r²SCAN+rVV10 predicts that Mo(NMe2)4 adsorbed on α-cristobalite SiO2(101) with 2.4 OSiMe3 and 2.4 OH per nm² (coverage 0.61 per nm², intact) (remark: one of several forms of this termination) has a min. nonbonded d(N···H), N in adsorbate, H in surface of 2.41 Å and a largest change in d(Mo–N) from the free to the adsorbed molecule of 0.010 Å.

r²SCAN+rVV10 gives NEt3 adsorbed on Si0.5Ge0.5(100)-(2×1), with one H on each dimer atom (coverage 0.82 per nm², intact) (remark: one random arrangement of the alloy) a min. nonbonded d(N···H), N in adsorbate, H in surface of 2.40 Å.